Calculated properties

WRuIr2Pt [P21/m] / DFT-r2SCAN (remark: the magnetic order is undecided) / max. atomic moment 0.37 μ_B / spontaneous magnetization 0.00 T / absolute spin polarisation at the Fermi level 0.00 % / energy by which FM order is favored over the best competing order -1 meV per magnetic atom
SnCa₂I₃ [R-3m, #166] / r2SCAN+rVV10 / ρ 4.22 g/cm³ / energy relative to competing phases 5 meV atom⁻¹ / cohesive energy 3.57 eV atom⁻¹